First-principles data

* Ga dangling bond (backed by three As) with Si in place of the Ga near the interface of Al2O3 on In0.5Ga0.5As(110), 1.1 Å into the In0.5Ga0.5As from interface 1, the upper (110) face of In0.5Ga0.5As against Al2O3: r2SCAN (remark: one site in one model; the same calculation in HSE06 missed its lab check) ε(+1/0) − E$_{VBM}$, In$_{0.5}$Ga$_{0.5}$As 0.12 eV
* In_P near the pseudomorphic In$_{0.5}$Ga$_{0.5}$As/InP(001) heterointerface, 8.1 Å into the InP from interface 1, at a site bonded to 4 In: HISS (remark: one site in one model; one charge is only metastable; not converged with the cell's size; the same calculation in HSE06 missed its lab check) ε(+2/+1) − E$_{VBM}$, In$_{0.5}$Ga$_{0.5}$As -0.23 eV